First-principles data

gas-phase ligand exchange between SiF4 and AlH(CH3)2 to form SiHF3 and Al(CH3)2F by PW6B95-D3(BJ)//ωB97X-D3(BJ) (remark: not checked against measurements) → singlet TS enthalpy at 298 K with respect to the isolated reactants (step 1 of 2) -19.1 kJ mol⁻¹
gas-phase oxidative addition of SiH2Cl2 to RhCl(CO) to form Rh(SiH2Cl)Cl2(CO) by PW6B95-D3(BJ)//ωB97X-D3(BJ) (remark: the same calculation in ωB97M-V missed its lab check on activation energies; a lower saddle may exist) → singlet TS enthalpy at 298 K with respect to the isolated reactants (step 1 of 2) -33.8 kJ mol⁻¹
gas-phase ligand exchange Ru(dmpd)2 + AlH3 → RuH(dmpd) + AlH2(dmpd), dmpd: 2,4-dimethylpentadienyl by ωB97M-V//ωB97X-D3(BJ) (remark: not checked against measurements; one step's saddle wasn't found in DFT) → singlet TS enthalpy at 298 K with respect to the isolated reactants (step 1 of 2) 21.9 kJ mol⁻¹
gas-phase oxidative addition CoCp(CO) + H2 → CoH2Cp(CO) by CCSD(T)//ωB97X-D3(BJ) (remark: the same calculation in ωB97M-V missed its lab check on activation energies; a large T1 diagnostic; its basis overbinds saddles with such heavy atoms, so the barrier is probably too low) → singlet TS enthalpy at 298 K with respect to the isolated reactants (step 2 of 2) -78.7 kJ mol⁻¹
the gas-phase addition WOCl4 + BCl3 → W(BCl2O)Cl5 by ωB97M-V//ωB97X-D3(BJ) (remark: not checked against measurements) → singlet TS enthalpy at 298 K with respect to the isolated reactants (step 2 of 2) 13.9 kJ mol⁻¹
the gas-phase ligand exchange BF3 + BCl3 → BClF2 + BCl2F by PBE0-D3(BJ)//ωB97X-D3(BJ) (remark: not checked against measurements) → singlet TS enthalpy at 298 K with respect to the isolated reactants (step 1 of 2) 56.8 kJ mol⁻¹
gas-phase ligand exchange between BBr3 and AlCl3 to form BBr2Cl and AlBrCl2 by r²SCAN-D4//ωB97X-D3(BJ) (remark: not checked against measurements) → singlet TS enthalpy at 298 K with respect to the isolated reactants (step 2 of 2) -29.1 kJ mol⁻¹
gas-phase ligand exchange SiH2Cl2 + Al(N(CH3)2)3 → SiHCl2N(CH3)2 + AlH(N(CH3)2)2 by PBE0-D3(BJ)//ωB97X-D3(BJ) (remark: not checked against measurements; a lower saddle may exist) → singlet TS enthalpy at 298 K with respect to the isolated reactants (step 2 of 2) -24.2 kJ mol⁻¹
gas-phase oxidative addition of SiH2Cl2 to RhCl(PF3) to form Rh(SiH2Cl)Cl2(PF3) by ωB97M-V//ωB97X-D3(BJ) (remark: this method missed its lab check on activation energies) → singlet TS enthalpy at 298 K with respect to the isolated reactants (step 2 of 2) -75.1 kJ mol⁻¹
gas-phase protolysis Mo(CH2CHCH2)Cp(CO)2 + HCl → MoCpCl(CO)2 + CH3CHCH2 by ωB97M-V//ωB97X-D3(BJ) (remark: this method missed its lab check on activation energies) → singlet TS enthalpy at 298 K with respect to the isolated reactants (step 2 of 2) 81.3 kJ mol⁻¹
gas-phase reaction TaCl5 + N2H4 → Ta(NH2NH)Cl4 + HCl by PBE0-D3(BJ)//ωB97X-D3(BJ) (remark: the same calculation in ωB97M-V missed its lab check on activation energies) → singlet TS enthalpy at 298 K with respect to the isolated reactants (step 2 of 2) -37.5 kJ mol⁻¹
the gas-phase ligand exchange Rh(CH2CHCH2)(CO)2 + AlCl3 → RhCl(CO)2 + Al(CH2CHCH2)Cl2 by ωB97M-V//ωB97X-D3(BJ) (remark: not checked against measurements) → singlet TS enthalpy at 298 K with respect to the isolated reactants (step 1 of 2) -28.4 kJ mol⁻¹
gas-phase silylation Rh(acac)(cod) + Si2H6 → Rh(SiH3)(cod) + SiH3OC(CH3)(CHC(CH3)(O)), acac: acetylacetonate, cod: 1,5-cyclooctadiene by r²SCAN-D4//ωB97X-D3(BJ) (remark: not checked against measurements; a far lower saddle may exist) → singlet TS enthalpy at 298 K with respect to the isolated reactants (step 2 of 2) 41.2 kJ mol⁻¹
gas-phase ligand exchange between BBr3 and BH3 to form BHBr2 and BH2Br by PBE0-D3(BJ)//ωB97X-D3(BJ) (remark: not checked against measurements) → singlet TS enthalpy at 298 K with respect to the isolated reactants (step 2 of 2) -34.4 kJ mol⁻¹
the gas-phase ligand exchange TiCl4 + Al(C2H5)3 → Ti(C2H5)Cl3 + Al(C2H5)2Cl by r²SCAN-D4//ωB97X-D3(BJ) (remark: not checked against measurements) → singlet TS enthalpy at 298 K with respect to the isolated reactants (step 1 of 2) -19.8 kJ mol⁻¹
reaction RhCl(CO)2(g) + Si2Cl6(g) → Rh(SiCl3)(CO)2(g) + SiCl4(g) by ωB97M-V//ωB97X-D3(BJ) (remark: not checked against measurements) → singlet TS enthalpy at 298 K with respect to the isolated reactants (step 1 of 2) -16.0 kJ mol⁻¹
the gas-phase oxidative addition Rh(acac) + SiH2Cl2 → Rh(SiH2Cl)(acac)Cl, acac: acetylacetonate by ωB97M-V//ωB97X-D3(BJ) (remark: this method missed its lab check on activation energies; a ground state's spin is unsure) → singlet TS enthalpy at 298 K with respect to the isolated reactants (step 2 of 2) -135.5 kJ mol⁻¹
the gas-phase silylation Pt(CH3)2(cod) + SiH4 → Pt(SiH3)(CH3)(cod) + CH4, cod: 1,5-cyclooctadiene by ωB97M-V//ωB97X-D3(BJ) (remark: not checked against measurements) → singlet TS enthalpy at 298 K with respect to the isolated reactants (step 1 of 2) 57.5 kJ mol⁻¹
gas-phase ligand exchange Rh(C2H4)2Cp + AlH3 → RhH(C2H4)2 + AlH2Cp by PBE0-D3(BJ)//ωB97X-D3(BJ) (remark: not checked against measurements) → singlet TS enthalpy at 298 K with respect to the isolated reactants (step 1 of 2) 9.0 kJ mol⁻¹
vapor-phase SiH2 insertion into a bond of Al(CH3)2Cl producing Al(SiH2Cl)(CH3)2 by PW6B95-D3(BJ)//ωB97X-D3(BJ) (remark: the same calculation in ωB97M-V missed its lab check on activation energies) → singlet TS enthalpy at 298 K with respect to the isolated reactants (step 2 of 2) -150.6 kJ mol⁻¹
gas-phase oxygen transfer Ru(dmbd)(CO)2 + N2O → RuO(dmbd)(CO)2 + N2, dmbd: 2,3-dimethylbutadiene by ωB97M-V//ωB97X-D3(BJ) (remark: this method missed its lab check on activation energies; spin-contaminated; part of the path wasn't followed, so the barrier may be higher) → enthalpy of activation at 298 K measured from the separated reactants along the singlet path 92.0 kJ mol⁻¹
gas-phase reaction Ru(cyclo[CHCHCHCHN])(EtCp) + Si(NH2)4 → Ru(EtCp)(NH2) + Si(NH2)3(cyclo[NCHCHCHCH]), second reactant: a molecular model of an amino group; surface modeled: silicon nitride by r²SCAN-D4//ωB97X-D3(BJ) (remark: not checked against measurements) → singlet TS enthalpy at 298 K with respect to the isolated reactants (step 1 of 2) 76.6 kJ mol⁻¹
gas-phase ligand exchange Rh(hfac)(CO)2 + Al(CH3)3 → Rh(CH3)(CO)2 + Al(hfac)(CH3)2, hfac: hexafluoroacetylacetonate by PBE0-D3(BJ)//ωB97X-D3(BJ) (remark: not checked against measurements; one step's saddle wasn't found in DFT) → singlet TS enthalpy at 298 K with respect to the isolated reactants (step 1 of 2) -12.1 kJ mol⁻¹
gas-phase addition reaction of MoO2I2 with BH3 giving MoH(O)(BH2O)I2 by r²SCAN-D4//ωB97X-D3(BJ) (remark: not checked against measurements; one step's saddle wasn't found in DFT) → singlet TS enthalpy at 298 K with respect to the isolated reactants (step 2 of 2) -60.4 kJ mol⁻¹